## CuZnW2O8 (P1)
HSE06, on the structure from r2SCAN results
ε∞: 4.70

## hexagonal Ga1 In1 O7 Zn4 (P6_3/mmc)
HSE06 results
computed energy gap: 2.79 eV
experiment: Ga1 In1 O7 Zn4 (amorphous): optical gap = 2.85 eV (298 K, nominal target composition, film Zn content differs, Tauc plot)

## orthorhombic Ba1 Ga1 Nd1 O4 (P2_12_12_1)
r2SCAN+rVV10 results
remark: 4f moments left out
total magnetic moment per atom: 0.00 μ_B/atom

## triclinic Ba3 Nb1 O6 (P1)
r²SCAN results
formation energy per atom: -2.86 eV/atom